First-principles data

RPBE//PBE0-D3(BJ) predicts that the gas-phase reaction Al(N(CH3)2)2(EtCp) → Al(cyclo[C(CH2CH2)CHCHCHCH])(N(CH3)2) + HN(CH3)2 (remark: not checked against measurements) has a reaction enthalpy at 298 K of 81.5 kJ/mol.
CCSD(T)//ωB97X-D3(BJ) predicts that the gas-phase ligand-exchange reaction Nb(CH₃)₃Cl₂ + BH₃ → NbH(CH₃)₃Cl + BH₂Cl (remark: not checked against measurements) has an enthalpy of reaction at 298 K of 69.9 kJ/mol.
PBE0-D3(BJ)//ωB97X-D3(BJ) gives the gas-phase reaction HfCl4 + C6H5OH → Hf(OC6H5)Cl3 + HCl (second reactant: a molecular model of a phenolic hydroxyl; surface modeled: an oxidised carbon mask, or a resist) (remark: not checked against measurements) an enthalpy of reaction at 298 K of 5.3 kJ/mol.
ωB97M(2)//PBE0-D3(BJ) gives the gas-phase reaction Rh(C2H4)2Cp → Rh(C2H4)Cp + C2H4 (remark: not checked against measurements) a reaction enthalpy at 298 K of 181.3 kJ/mol.
PBE0-D3(BJ)//ωB97X-D3(BJ) predicts that the gas-phase insertion MoOF4 + SiH2 → MoO(SiH2F)F3 (remark: the same calculation in ωB97M-V missed its lab check on transition metals' reaction enthalpies) has an enthalpy of reaction at 298 K of -268.6 kJ/mol.
r2SCAN-D4//ωB97X-D3(BJ) predicts that the gas-phase ligand-exchange reaction GeCl₄ + SiH₃N(CH₃)₂ → GeCl₃N(CH₃)₂ + SiH₃Cl (remark: not checked against measurements) has an enthalpy of reaction at 298 K of -11.6 kJ/mol.
PBE0-D3(BJ) predicts that the gas-phase reaction Ge(hmds)2 + NH3 → Ge(NH2)(hmds) + SiMe3(NHSiMe3) (hmds: bis(trimethylsilyl)amido) (remark: not checked against measurements) has a reaction enthalpy at 298 K of -6.8 kJ/mol and a ΔS of reaction at T = 298 K and p = 1 bar of 80 J/(mol K).
r2SCAN-D4//PBE0-D3(BJ) gives the gas-phase reaction TiCp2Me2 + H2O → TiCpMe2(OH) + CpH (remark: not checked against measurements) a reaction enthalpy at 298 K of -0.9 kJ/mol.
r2SCAN-D4//PBE0-D3(BJ) gives the gas-phase reaction Hf(OMe)3(OiPr) → Hf(OH)(OMe)3 + propene (remark: not checked against measurements) a reaction enthalpy at 298 K of 71.5 kJ/mol.
PBE0-D3(BJ)//ωB97X-D3(BJ) predicts that the gas-phase oxidative addition of HI to Ir(acac) to give IrH(acac)I (acac: acetylacetonate) (remark: the same calculation in ωB97M-V missed its lab check on transition metals' reaction enthalpies) has an enthalpy of reaction at 298 K of -287.3 kJ/mol.
CCSD(T)//ωB97X-D3(BJ) gives the homogeneous gas-phase protolytic reaction between MoCl₄ and HI producing MoCl₃I and HCl (remark: the same calculation in ωB97M-V missed its lab check on transition metals' reaction enthalpies) an enthalpy of reaction at 298 K of -15.3 kJ/mol.
r2SCAN-D4//ωB97X-D3(BJ) predicts that the gas-phase ligand-exchange reaction NbF₅ + SiH(CH₃)₃ → NbHF₄ + SiF(CH₃)₃ (remark: not checked against measurements) has an enthalpy of reaction at 298 K of 16.5 kJ/mol.
r2SCAN+rVV10//PBE0-D3(BJ) gives the gas-phase reaction Al(N(CH3)2)3 → Al(CH3NCH2)(N(CH3)2)2 + H (remark: not checked against measurements) a reaction enthalpy at 298 K of 358.3 kJ/mol.
r2SCAN-D4//PBE0-D3(BJ) predicts that the gas-phase reaction BBr3 + H2S → BBr2(SH) + HBr (remark: not checked against measurements) has a reaction enthalpy at 298 K of -8.1 kJ/mol.
ωB97M-V//PBE0-D3(BJ) gives the gas-phase reaction Pt(Me-amd)2 + H2O → Pt(OH)(Me-amd) + HMe-amd (Me-amd: N,N'-dimethylacetamidinato) (remark: not checked against measurements) a reaction enthalpy at 298 K of 146.3 kJ/mol, a free energy change ΔG for the reaction at 298 K, 1 bar of 133 kJ/mol, a free energy change ΔG for the reaction at 500 K, 1 bar of 121 kJ/mol and a free energy change ΔG for the reaction at 700 K, 1 bar of 108 kJ/mol.
ωB97M-V//ωB97X-D3(BJ) gives the formation of Ru(SiH₂Cl)Cl(CO)₃ from RuCl₂(CO)₃ and SiH₂ via gas-phase insertion (remark: this method missed its lab check on transition metals' reaction enthalpies) an enthalpy of reaction at 298 K of -359.0 kJ/mol, a reaction free energy ΔG at 100 °C and 1 bar of -299.6 kJ/mol, a reaction free energy ΔG at 200 °C and 1 bar of -283.0 kJ/mol, a reaction free energy ΔG at 300 °C and 1 bar of -266.4 kJ/mol and a reaction free energy ΔG at 400 °C and 1 bar of -249.9 kJ/mol.
ωB97M(2)//PBE0-D3(BJ) gives the gas-phase reaction Mo(acac)3 → Mo(acac)2 + acac (acac: acetylacetonate) (remark: not checked against measurements) a reaction enthalpy at 298 K of 407.4 kJ/mol.
r2SCAN-D4//PBE0-D3(BJ) gives the gas-phase reaction TiCp(OMe)3 + NH3 → Ti(NH2)(OMe)3 + CpH (remark: not checked against measurements) a reaction enthalpy at 298 K of 67.5 kJ/mol.
r2SCAN-D4//PBE0-D3(BJ) gives the gas-phase reaction MoO2(Me-amd)2 + H2 → MoO2H(Me-amd) + HMe-amd (Me-amd: N,N'-dimethylacetamidinato) (remark: not checked against measurements) a reaction enthalpy at 298 K of 79.0 kJ/mol.
PBE0-D3(BJ)//ωB97X-D3(BJ) gives the gas-phase ligand-exchange reaction RhCl(CO)₂ + Al(C₂H₅)₃ → Rh(C₂H₅)(CO)₂ + Al(C₂H₅)₂Cl (remark: not checked against measurements) an enthalpy of reaction at 298 K of -101.9 kJ/mol.
PBE0-D3(BJ) predicts that the gas-phase reaction Zn(C2H5)(acac) → Zn(C2H5) + acac (acac: acetylacetonate) (remark: not checked against measurements) has a reaction enthalpy at 298 K of 391.5 kJ/mol and a molar reaction entropy at 298 K, 1 bar of 197 J/(mol K).
CCSD(T)//PBE0-D3(BJ) gives the gas-phase reaction LaH3 + NH3 → LaH2(NH2) + H2 (remark: not checked against measurements) a reaction enthalpy at 298 K of -107.0 kJ/mol.
PW6B95-D3(BJ)//ωB97X-D3(BJ) predicts that the gas-phase ligand-exchange reaction BCl₃ + SiH(CH₃)₃ → BHCl₂ + SiCl(CH₃)₃ (remark: not checked against measurements) has an enthalpy of reaction at 298 K of -40.3 kJ/mol.
CCSD(T)//PBE0-D3(BJ) gives the gas-phase reaction Rh(C5Me5)(chd) + H2 → RhH(chd) + C5Me5H (chd: 1,3-cyclohexadiene) (remark: not checked against measurements) a reaction enthalpy at 298 K of 265.2 kJ/mol.
ωB97M(2)//PBE0-D3(BJ) gives the gas-phase reaction Ir(cod)Cp → Ir(cod) + Cp (cod: 1,5-cyclooctadiene) (remark: not checked against measurements) a reaction enthalpy at 298 K of 515.6 kJ/mol.
ωB97M-V//PBE0-D3(BJ) predicts that the gas-phase reaction Nb(N(CH3)2)5 → NbH(N(CH3)2)4 + CH3NCH2 (remark: not checked against measurements) has a reaction enthalpy at 298 K of 151.5 kJ/mol.
RPBE//PBE0-D3(BJ) predicts that the gas-phase reaction CH3CH(CH3)CH3 → CH3CHCH3 + CH3 has a reaction enthalpy at 298 K of 317.9 kJ/mol.
r2SCAN-D4//PBE0-D3(BJ) gives the gas-phase reaction HfI4 + NH3 → HfI3(NH2) + HI (remark: not checked against measurements) a reaction enthalpy at 298 K of 58.3 kJ/mol.
ωB97M-V//PBE0-D3(BJ) predicts that the gas-phase reaction AsH2Br → AsH + HBr (remark: not checked against measurements) has a reaction enthalpy at 298 K of 180.1 kJ/mol, a free energy change ΔG for the reaction at 298 K, 1 bar of 143 kJ/mol, a free energy change ΔG for the reaction at 500 K, 1 bar of 117 kJ/mol and a free energy change ΔG for the reaction at 700 K, 1 bar of 91 kJ/mol.
optB88-vdW//PBE0-D3(BJ) gives the gas-phase reaction cyclo[CH2CH2CH2CHCH] → cyclo[CH2CH2CHCHCH] + H (remark: not checked against measurements) a reaction enthalpy at 298 K of 336.2 kJ/mol.
r2SCAN-D4//ωB97X-D3(BJ) predicts that the addition reaction MoO₂Br₂ + N₂H₄ → MoO(NH₂NH)(OH)Br₂ in the gas phase (remark: not checked against measurements) has an enthalpy of reaction at 298 K of -50.3 kJ/mol.
ωB97M-V//ωB97X-D3(BJ) predicts that the abstraction reaction AlH(CH₃)₂ + O → Al(CH₃)₂ + OH in the gas phase has an enthalpy of reaction at 298 K of -66.3 kJ/mol, a reaction free energy ΔG at 100 °C and 1 bar of -72.5 kJ/mol, a reaction free energy ΔG at 200 °C and 1 bar of -74.3 kJ/mol, a reaction free energy ΔG at 300 °C and 1 bar of -76.0 kJ/mol and a reaction free energy ΔG at 400 °C and 1 bar of -77.6 kJ/mol.